amorphous indium gallium zinc oxide with an atomic ratio of In:Ga:Zn = 5:1:3, O atom (bonded to 2 Ga and 2 Zn; 3.80 Å from the defect) at an O vacancy holding one H (charge -1; as H on metal; the missing O was bonded to 1 Ga and 2 Zn; nearest metals Zn at 2.0 Å, Zn at 2.0 Å, Ga at 2.1 Å, In at 2.6 Å and Ga at 3.3 Å)
functional: LAK on r2SCAN geometries
remark: such values missed their lab check; a learned potential made the glass; metals trap two of the electrons, and in HSE06 such forms are almost never as stable as charge +1
C_Q(¹⁷O): 3.21 MHz

one Nb atom on unsupported monolayer h-BN with a hole formed by removing one N and its three neighbours, its 6 rim atoms each bonded to one H, where it lands
functional: r2SCAN+rVV10
remark: this method missed its lab check
vertical distance from the sheet midplane: 2.31 Å

amorphous InGaZnO4 of low density (5.24 g/cm³), O atom (bonded to 1 In, 1 Ga and 1 Zn; 3.99 Å from the defect) at an O vacancy (charge 0; the missing O was bonded to 1 In, 1 Ga and 1 Zn; nearest metals Ga at 1.5 Å, Zn at 1.7 Å, In at 2.3 Å, Zn at 3.0 Å and Zn at 3.2 Å)
functional: HSE06 on r2SCAN geometries
remark: such values missed their lab check; a learned potential made the glass; the structure isn't a minimum in HSE06
C_Q(¹⁷O): 3.96 MHz

gaseous SnH(NH2)3, name: triamidohydridotin
functional: ωB97X-D3(BJ)
zero point energy (ZPE): 2.268 eV

the gas-phase reaction Si(OCH3)3(CH2CH2CH3) + Si(OH)(NH2)3 → Si(NH2)3(OSi(OCH3)2(CH2CH2CH3)) + CH3OH, second reactant: a molecular model of a silanol on nitride; surface modeled: silicon nitride
functional: ωB97M-V//ωB97X-D3(BJ)
Eckart κ(T) for the highest transition state at T = 100 °C: 1.6
Eckart κ(T) for the highest transition state at T = 200 °C: 1.3
Eckart κ(T) for the highest transition state at T = 300 °C: 1.2
Eckart κ(T) for the highest transition state at T = 400 °C: 1.1

amorphous indium gallium zinc oxide with an atomic ratio of In:Ga:Zn = 1:3:6, Zn atom (bonded to 4 O at 1.91 to 2.03 Å), defect-free, quenched sample 1
functional: r2SCAN with semicore states
remark: such values missed their lab check; a learned potential made the glass
nuclear quadrupole coupling constant C_Q of ⁶⁷Zn: 18.4 MHz

niobium occupying one zirconium site in a single layer of β-ZrNCl in vacuum
functional: rev-vdW-DF2
remark: depends on the cell's size; not checked against measurements
formation energy when neutral (from bcc Nb and hcp Zr): 2.37 eV

HfSiO4 [I41/amd], N on O's site next to a vacancy of O, charge +2, spin 1/2, about Cs symmetry, nucleus: O with 1 Si at 1.63 Å and 2 Hf at 2.09 to 2.35 Å, 2.91 Å from the atom with the most spin, mean of 2 alike
functional: r2SCAN on HSE06 geometries
nuclear quadrupole coupling constant of ¹⁷O: -2.61 MHz
Voronoi spin population of the atom: 0.016 electrons

monoclinic HfO2, complex formed by a hydrogen interstitial and a hydrogen interstitial (H_i–H_i), charge 0
functional: r²SCAN
remark: such values missed their lab check
initial-state chemical shift of the oxygen 1s binding energy for one atom 3.1 Å from the centre of the defect, referenced to the perfect lattice: 0.02 eV
initial-state chemical shift of the oxygen 1s binding energy for one atom 4.7 Å from the centre of the defect, referenced to the perfect lattice: 0.07 eV
initial-state chemical shift of the oxygen 1s binding energy for one atom 4.8 Å from the centre of the defect, referenced to the perfect lattice: 0.06 eV

a 5-atom Au cluster on Si(111), with one CH3 on each top Si atom, lowest form found, unreacted with the surface
functional: PBEsol
remark: the same calculation in r2SCAN+rVV10 missed its lab check; a larger cell may hold a lower, longer shape
energy per atom above the bulk-metal reference: 1.67 eV
cluster binding energy per atom with respect to atoms in vacuum (> 0 if bound): 2.06 eV
E_3 + E_2 − EN (adsorbed clusters, N the total number of atoms): 1.88 eV

alpha-quartz SiO2 [#154], nitrogen interstitial (N_i), net spin 0 μB at charge -1 and 1 μB at charge -2, in a metastable form at charge -1
functional: r²SCAN
remark: a lower electronic state was found; one charge is never the lowest (negative U); from an extrapolated curve; such values missed their lab check
reorganisation energy λ for q = -2, starting at the q = -1 equilibrium geometry: 4.73 eV

Si0.5Ge0.5(100)(2×1) with one H per dimer atom, etch step (*Ge)Ge(OH)3 + H2O(g) → *GeH + Ge(OH)4(g) (H2O breaking the last Ge-Ge back bond; once the site has reacted with 2 H2O), 1.22 nm² cell
functional: RPBE//r2SCAN+rVV10
remark: r2SCAN+rVV10 missed its lab check on barriers; one random arrangement of the alloy
barrier height measured from the adsorbed state: 1.57 eV
ETS − E_separated reactants: 1.39 eV
ETS − E_products(ads): 1.47 eV

gaseous MoF(NH2)⁻, quartet, anion of: amidofluoromolybdenum
functional: ωB97X-D3(BJ)
remark: a ground state's spin is unsure
Hirshfeld charge on Mo: -0.24 e
Hirshfeld charge on F: -0.42 e
Hirshfeld charge of the amido ligand: -0.34 e
unpaired spin population on molybdenum from Hirshfeld analysis: 2.90
unpaired spin population on fluorine from Hirshfeld analysis: 0.06
Hirshfeld spin on NH2: 0.04

Lu5NiPb3 [P63/mcm], r2SCAN structure
functional: LAK
ballistic conductance per unit area across the (0001) plane: 0.406 ×10¹⁵ S/m²
ballistic conductance per unit area across the (10-10) plane: 0.281 ×10¹⁵ S/m²
ballistic conductance per unit area across the (11-20) plane: 0.278 ×10¹⁵ S/m²
ballistic conductance per unit area across the (10-11) plane: 0.356 ×10¹⁵ S/m²

bare Cu(111) versus methylated amorphous SiO2 (a model of SiOCH), with 2.8 Si-CH3 and 1.4 OH per nm², initial uptake of TaCl5 after the inhibitor aniline (100 Pa; a layer with a one-molecule gap in each cell wherever it stays), precursor at 10 Pa
functional: transition-state theory on rev-vdW-DF2//r2SCAN+rVV10 (no better than guessing on published processes)
remark: this method missed its lab check on sticking probabilities; first steps on ideal surfaces, not a film's selectivity; one patch of a glass that a learned potential made; the limits are for a further step that takes 1 s or no time; the slab may have a lower form; this approach missed its lab check on selectivity; uptake on SiOCH is rough
lower limit of the common logarithm of the Cu(111)-to-SiOCH uptake-rate ratio at 250 °C: -2.8
lower limit of the common logarithm of the Cu(111)-to-SiOCH uptake-rate ratio at 400 °C: -4.8
lower limit of the common logarithm of the Cu(111)-to-SiOCH uptake-rate ratio at 550 °C: -6.1
upper limit of log10 of the uptake rate on Cu(111) over that on SiOCH at 250 °C: 2.3
upper limit of log10 of the uptake rate on Cu(111) over that on SiOCH at 400 °C: 2.7
upper limit of log10 of the uptake rate on Cu(111) over that on SiOCH at 550 °C: 2.8

oxygen interstitial (O_i) in amorphous In-Ga oxide with In:Ga = 1:1, at a site where it rests at charge 0 as a peroxide ion, with O bonded to Ga at 1.91 Å, In at 2.34 Å, and O bonded to In at 2.13 Å, In at 2.28 Å, Fermi level at the conduction band minimum, against ½O2
functional: HSE06
remark: a learned potential made the glass; not checked against measurements, and a related check on crystals missed; one site in one model; includes a lasting rearrangement of the glass
ΔEf (charge 0): 0.99 eV
ΔEf (charge -2): -1.41 eV